First-principles data

When the (31-1) monoclinic FeLa6Tl2 surface (space group C2/m) (nonmagnetic calculation) is calculated with r2SCAN+rVV10 (remark: perhaps lowered by a distortion), the surface energy is 0.90 J/m2.
We ran r2SCAN on orthorhombic Pd2Te (space group Cmc21) and found that its volume is 18.6 Å³/atom.
When tetragonal Cd2CuGaSe4 (space group I-42m) is calculated with r2SCAN, the lattice thermal conductivity along a at 300 K by the Boltzmann equation in r2SCAN is 3.81 W/(m K), the lattice thermal conductivity along b at 300 K by the Boltzmann equation in r2SCAN is 3.81 W/(m K), the lattice thermal conductivity along c at 300 K by the Boltzmann equation in r2SCAN is 3.57 W/(m K), the free path beyond which half of the heat is carried at 300 K by the Boltzmann equation in r2SCAN is 110.1 nm, the mean lattice thermal conductivity with one isotope of each element at 300 K by the Boltzmann equation in r2SCAN is 3.76 W/(m K) and the share of the heat-carrying phonons' scattering that is by four-phonon collisions at 300 K by the Boltzmann equation in r2SCAN is 17.7 %.
We ran r2SCAN on orthorhombic Al5AsRu6 (space group Immm) and found that its net moment is 0.00 μB/atom.